Crystal & Symmetry & Functional & Result & measured \\
\hline
UVSe$_3$ & Pnma & r2SCAN shifted to the HSE06 gap & refractive index in the long-wavelength limit 3.49; high-frequency dielectric constant 12.2; n(589 nm) 3.09; Δn (long-wavelength limit) 0.270; birefringence value (Δn) at λ = 589 nm 0.717; optical absorption edge at 1 μm⁻¹ (direct transitions only) 1.19 eV & - \\
C$_7$H$_4$N$_4$O$_3$Zn & P2$_1$/c & r2SCAN+rVV10 shifted to the HSE06 gap & refractive index in the long-wavelength limit 1.82; high-frequency dielectric constant 3.30; n(589 nm) 1.86; Δn (long-wavelength limit) 0.414; birefringence value (Δn) at λ = 589 nm 0.463; constringence 24 & - \\
CsI & Fm-3m & r2SCAN+rVV10 shifted to the HSE06 gap & refractive index in the long-wavelength limit 1.70; high-frequency dielectric constant 2.88; n(589 nm) 1.73; constringence 27; optical absorption edge at 1 μm⁻¹ (direct transitions only) 5.00 eV; calculated absorption onset energy minus bandgap 0.01 eV & CsI (CsCl type, Pm-3m): electronic permittivity 3 (infrared reflectivity oscillator fit); CsI (Pm-3m): refractive index 1.74 (mid-IR optics) \\
LiVSeS & P$\bar{3}$m1 & r2SCAN shifted to the HSE06 gap & refractive index in the long-wavelength limit 3.28; high-frequency dielectric constant 10.8; n(589 nm) 3.11; Δn (long-wavelength limit) 0.924; birefringence value (Δn) at λ = 589 nm 0.613; optical absorption edge at 1 μm⁻¹ (direct transitions only) 1.56 eV & - \\
Li$_4$NpO$_5$ & I4/m & r2SCAN shifted to the HSE06 gap & refractive index in the long-wavelength limit 1.97; high-frequency dielectric constant 3.87; n(589 nm) 2.01; Δn (long-wavelength limit) 0.105; birefringence value (Δn) at λ = 589 nm 0.107; constringence 33 & - \\
NaLiNpO$_4$ & Imma & r2SCAN shifted to the HSE06 gap & refractive index in the long-wavelength limit 1.90; high-frequency dielectric constant 3.60; n(589 nm) 1.94; Δn (long-wavelength limit) 0.286; birefringence value (Δn) at λ = 589 nm 0.321; constringence 29 & - \\
BaTb2O4 & Pnma & r2SCAN shifted to the HSE06 gap & refractive index in the long-wavelength limit 1.96; high-frequency dielectric constant 3.84; n(589 nm) 1.99; Δn (long-wavelength limit) 0.027; birefringence value (Δn) at λ = 589 nm 0.029; constringence 42 & - \\
KHSO$_5$·H$_2$O & C2/c & r2SCAN+rVV10 shifted to the HSE06 gap & refractive index in the long-wavelength limit 1.52; high-frequency dielectric constant 2.31; n(589 nm) 1.53; Δn (long-wavelength limit) 0.061; birefringence value (Δn) at λ = 589 nm 0.063; constringence 84 & - \\
CsPbErCl6 & P312 & r2SCAN+rVV10 shifted to the HSE06 gap & refractive index in the long-wavelength limit 1.72; high-frequency dielectric constant 2.94; n(589 nm) 1.75; Δn (long-wavelength limit) 0.036; birefringence value (Δn) at λ = 589 nm 0.042; constringence 30 & - \\
Mg2MnO6W & R3, No. 146 & r2SCAN+U shifted to the HSE06 gap & refractive index in the long-wavelength limit 2.11; high-frequency dielectric constant 4.44; n(589 nm) 2.21; Δn (long-wavelength limit) 0.019; birefringence value (Δn) at λ = 589 nm 0.018; constringence 13 & - \\
CdBr$_2$·2H$_2$O & C2/m & r2SCAN+rVV10 shifted to the HSE06 gap & refractive index in the long-wavelength limit 1.75; high-frequency dielectric constant 3.05; n(589 nm) 1.78; Δn (long-wavelength limit) 0.130; birefringence value (Δn) at λ = 589 nm 0.143; constringence 34 & - \\
GdCrIrO$_6$ & P$\bar{3}$1c & r2SCAN+U shifted to the HSE06 gap & refractive index in the long-wavelength limit 2.96; high-frequency dielectric constant 8.78; n(589 nm) 1.85; Δn (long-wavelength limit) 0.163; birefringence value (Δn) at λ = 589 nm 0.221; optical absorption edge at 1 μm⁻¹ (direct transitions only) 1.30 eV & - \\
HgPuH$_2$Cl$_8$ & P$\bar{1}$ & r2SCAN+rVV10 shifted to the HSE06 gap & refractive index in the long-wavelength limit 1.84; high-frequency dielectric constant 3.40; n(589 nm) 1.90; Δn (long-wavelength limit) 0.136; birefringence value (Δn) at λ = 589 nm 0.163; optical absorption edge at 1 μm⁻¹ (direct transitions only) 2.89 eV & - \\
BiCrSbO$_6$ & P4$_2$nm & r2SCAN+U shifted to the HSE06 gap & refractive index in the long-wavelength limit 3.41; high-frequency dielectric constant 11.6; n(589 nm) 1.87; Δn (long-wavelength limit) 0.894; birefringence value (Δn) at λ = 589 nm 1.533; optical absorption edge at 1 μm⁻¹ (direct transitions only) 0.96 eV & - \\
Rb$_5$AgPoO$_2$ & P4/mmm & r2SCAN+rVV10 shifted to the HSE06 gap & refractive index in the long-wavelength limit 1.87; high-frequency dielectric constant 3.51; n(589 nm) 1.98; Δn (long-wavelength limit) 0.092; birefringence value (Δn) at λ = 589 nm 0.127; optical absorption edge at 1 μm⁻¹ (direct transitions only) 2.86 eV & - \\
AgPbUS$_4$ & Imma & r2SCAN+rVV10 shifted to the HSE06 gap & refractive index in the long-wavelength limit 3.11; high-frequency dielectric constant 9.68; n(589 nm) 3.62; Δn (long-wavelength limit) 0.289; birefringence value (Δn) at λ = 589 nm 0.516; optical absorption edge at 1 μm⁻¹ (direct transitions only) 1.27 eV & - \\
Sr2YVO6 & C2/m & r2SCAN shifted to the HSE06 gap & refractive index in the long-wavelength limit 2.22; high-frequency dielectric constant 4.91; n(589 nm) 2.34; Δn (long-wavelength limit) 0.017; birefringence value (Δn) at λ = 589 nm 0.021; constringence 11 & - \\
CsKS & Pnma & r2SCAN+rVV10 shifted to the HSE06 gap & refractive index in the long-wavelength limit 1.90; high-frequency dielectric constant 3.61; n(589 nm) 1.97; Δn (long-wavelength limit) 0.016; birefringence value (Δn) at λ = 589 nm 0.021; constringence 16 & - \\
RbMnPdCl$_6$ & Cm & r2SCAN+U+rVV10 shifted to the HSE06 gap & refractive index in the long-wavelength limit 3.34; high-frequency dielectric constant 11.1; Δn (long-wavelength limit) 2.930; birefringence value (Δn) at λ = 589 nm 2.025; optical absorption edge at 1 μm⁻¹ (direct transitions only) 1.37 eV; calculated absorption onset energy minus bandgap 0.00 eV & - \\
CsKTl2I4 & P2/m & r2SCAN+rVV10 shifted to the HSE06 gap & refractive index in the long-wavelength limit 1.99; high-frequency dielectric constant 3.96; n(589 nm) 2.08; Δn (long-wavelength limit) 0.021; birefringence value (Δn) at λ = 589 nm 0.028; constringence 16 & - \\
Cu2InBS4 & I-4 & r2SCAN shifted to the HSE06 gap & refractive index in the long-wavelength limit 2.64; high-frequency dielectric constant 6.96; n(589 nm) 2.86; Δn (long-wavelength limit) 0.015; birefringence value (Δn) at λ = 589 nm 0.026; optical absorption edge at 1 μm⁻¹ (direct transitions only) 2.47 eV & - \\
BaTeSe & C2 & r2SCAN+rVV10 shifted to the HSE06 gap & refractive index in the long-wavelength limit 2.90; high-frequency dielectric constant 8.42; n(589 nm) 2.68; Δn (long-wavelength limit) 1.398; birefringence value (Δn) at λ = 589 nm 1.300; optical absorption edge at 1 μm⁻¹ (direct transitions only) 1.51 eV & - \\
Tl$_6$TeS$_2$ & P31m & r2SCAN+rVV10 shifted to the HSE06 gap & refractive index in the long-wavelength limit 3.58; high-frequency dielectric constant 12.8; n(589 nm) 4.84; Δn (long-wavelength limit) 0.135; birefringence value (Δn) at λ = 589 nm 0.298; optical absorption edge at 1 μm⁻¹ (direct transitions only) 1.46 eV & - \\
K$_2$RaMnV$_2$O$_8$ & P$\bar{3}$m1 & r2SCAN+U shifted to the HSE06 gap & refractive index in the long-wavelength limit 1.94; high-frequency dielectric constant 3.75; n(589 nm) 1.99; Δn (long-wavelength limit) 0.028; birefringence value (Δn) at λ = 589 nm 0.025; constringence 26 & - \\
CuNiTeO$_6$ & P4$_2$nm & r2SCAN+U shifted to the HSE06 gap & refractive index in the long-wavelength limit 3.12; high-frequency dielectric constant 9.71; n(589 nm) 4.55; Δn (long-wavelength limit) 0.337; birefringence value (Δn) at λ = 589 nm 0.675; optical absorption edge at 1 μm⁻¹ (direct transitions only) 1.50 eV & - \\
NiPt$_2$S$_4$ & Fd$\bar{3}$m & r2SCAN shifted to the HSE06 gap & refractive index in the long-wavelength limit 4.75; high-frequency dielectric constant 22.6; n(589 nm) 4.59; optical absorption edge at 1 μm⁻¹ (direct transitions only) 1.13 eV; calculated absorption onset energy minus bandgap 0.62 eV; optical absorption edge at 10 μm⁻¹ (direct transitions only) 1.34 eV & - \\
Ca$_{10}$Si$_3$O$_{12}$(SO$_4$)$_3$F$_2$ & P$\bar{6}$ & r2SCAN shifted to the HSE06 gap & refractive index in the long-wavelength limit 1.66; high-frequency dielectric constant 2.76; n(589 nm) 1.68; Δn (long-wavelength limit) 0.009; birefringence value (Δn) at λ = 589 nm 0.010; constringence 68 & - \\
ZnTeO4 & Pbcn & r2SCAN shifted to the HSE06 gap & refractive index in the long-wavelength limit 2.02; high-frequency dielectric constant 4.10; n(589 nm) 2.09; Δn (long-wavelength limit) 0.053; birefringence value (Δn) at λ = 589 nm 0.047; optical absorption edge at 1 μm⁻¹ (direct transitions only) 2.96 eV & - \\
Cu$_2$VO$_3$(PO$_4$) & Cm & r2SCAN shifted to the HSE06 gap & refractive index in the long-wavelength limit 1.97; high-frequency dielectric constant 3.90; n(589 nm) 2.04; Δn (long-wavelength limit) 0.256; birefringence value (Δn) at λ = 589 nm 0.296; constringence 19 & - \\
CsHgInF$_6$ & Imma & r2SCAN shifted to the HSE06 gap & refractive index in the long-wavelength limit 1.52; high-frequency dielectric constant 2.30; n(589 nm) 1.53; Δn (long-wavelength limit) 0.011; birefringence value (Δn) at λ = 589 nm 0.013; constringence 51 & - \\
Ba$_8$Hf$_3$Sb$_4$O$_{24}$ & I4/mmm & r2SCAN shifted to the HSE06 gap & refractive index in the long-wavelength limit 1.96; high-frequency dielectric constant 3.85; n(589 nm) 1.99; Δn (long-wavelength limit) 0.003; birefringence value (Δn) at λ = 589 nm 0.003; constringence 45 & - \\
K$_2$YbP$_4$O$_{12}$ & I$\bar{4}$ & r2SCAN shifted to the HSE06 gap & refractive index in the long-wavelength limit 1.58; high-frequency dielectric constant 2.51; n(589 nm) 1.62; Δn (long-wavelength limit) 0.017; birefringence value (Δn) at λ = 589 nm 0.028; optical absorption edge at 1 μm⁻¹ (direct transitions only) 2.46 eV & - \\